Computed values

According to r²SCAN, the (3 3 1) surface of rock salt VH has a work function of 4.1 eV. According to r2SCAN+rVV10, Tl2SnS3 in Pnma has a calculated least direct gap of 1.17 eV. Experiment gives Tl2SnS3 (monoclinic, C2/m) a band gap of 1.44 eV. At the r²SCAN level, orthorhombic Ni2Mn3O8 in Pmn21 shows a shear modulus of 76 GPa and a Young's modulus of 200 GPa. At the the learned potential PET-OMATPES, at its own relaxed structure and not DFT's level, monoclinic BaCoNbN3 in P21/m shows a volume in a learned potential, at its own relaxed structure of 15.90 Å³ per atom, a formation energy in a learned potential, at its own relaxed structures of -0.660 eV per atom and an energy above rivals in a learned potential, at its own relaxed structures of 185 meV per atom. According to r²SCAN, orthorhombic Mo7C2 in Pmn21 has a volume of 14 Å³/atom. At the r2SCAN+U+rVV10 level, monoclinic CsLiCo2Si4O10F2 in C2/m shows a volume of 12 Å³/atom. At the r²SCAN level, monoclinic Mn5Al2Si3 in P21 shows a volume of 13 Å³/atom. According to r2SCAN+U+rVV10, monoclinic CuFe2Cl6 in Cc has a calculated least direct gap of 0.63 eV. According to r²SCAN, orthorhombic Ga2Ge in Amm2 has a calculated band gap of 0.0 eV. According to HSE, triclinic K4Ti2NH2OF15 in P1 has a calculated band gap of 4.9 eV. At the r²SCAN level, cubic Mn2CuIn in F-43m shows a net magnetic moment of 0.0 μB/atom. At the r²SCAN level, monoclinic Fe3Co4 in C2/m shows a net magnetic moment of 2.3 μB/atom. According to r2SCAN+U, orthorhombic YCoMnF7 in P212121 has a largest atomic moment of 4.23 μB, a magnetisation of 0.00 T and a lead of parallel spins over the best other order of -12 meV per magnetic atom. At the r2SCAN+rVV10 level, triclinic GeBPO5 in P-1 shows a net magnetic moment of 0.0 μB/atom. According to GGA-PBEsol, the (1 0 0) surface of monoclinic ZrTaCo2 in P21/m (spin polarisation off) has a work function of 2.9 eV. At the r2SCAN+U level, CoSc2ZrO6 in I4/mmm shows a net magnetic moment of 0.0 μB/atom. According to GGA-PBEsol, tetragonal CoCuBe in P4/mmm (remark: the magnetic order is undecided) has a net magnetic moment of 0.1 μB/atom. According to r2SCAN+rVV10, Li24Zr6O19(O2)5 in P1 has a volume of 9 Å³/atom. At the r²SCAN level, monoclinic Y2MnCo2Si5 in C2/c shows a gain of a spin spiral over the lowest collinear order of 0.0 meV per magnetic atom, a twist of the spin spiral of 0 ° per nm and an angle from collinear of the spiral's nearest spins that turn of 0.00 °. At the PBEsol+DMFT at 600 K with a fixed double counting level, orthorhombic HfCoP in Pnma shows a magnetic ions' share of the states at the poorer edge of the gap by DMFT, taken as 0 if there is no gap or a wide band sets it of 0.00 %. At the r²SCAN level, trigonal Na2Ba9Ni4O18 in P321 shows a volume of 15 Å³/atom. At the G₀W₀@HSE06 with spin-orbit coupling level, Li2TlBi in P63/mmc (start: HSE06) shows a margin of the class by G0W0 of 0.42 eV, an inversion energy by G0W0 (negative if inverted) of -0.60 eV and a lasting inversion energy by G0W0 of -0.42 eV. According to r²SCAN, the (3 3 1) surface of cubic FeNi2Zn in Fm-3m has a surface energy of 2.0 J/m2. At the r2SCAN+rVV10 level, orthorhombic Mo5NiP2 in Ima2 shows a net magnetic moment of 0.0 μB/atom. According to HSE, trigonal MgScCl4 in P-3m1 has a calculated least direct gap of 1.47 eV. According to r2SCAN+rVV10, monoclinic PtO(NO3)2 in P21 has a formation energy of -0.3 eV/atom. According to r²SCAN, the (10-10) surface of trigonal ZrTi3Cr2Mn3Fe3 in P3m1 has a surface energy of 2.3 J/m2. At the r²SCAN level, rhombohedral CuBe2WN3 in R3m shows a density of 8.12 g/cm³ and a cohesive energy of 5.54 eV/atom. At the r2SCAN+rVV10 level, Zn5CN2 in P1 shows a net magnetic moment of 0.0 μB/atom. At the GW (G₀W₀@HSE06) level, rhombohedral NaHF2 in R-3m shows a calculated band gap of 13.1 eV. At the HSE level, rhombohedral SrLuMgZr2N5 in R3m shows a calculated band gap of 1.5 eV. At the r²SCAN level, YCuS2 in P3m1 shows a net magnetic moment of 0.0 μB/atom.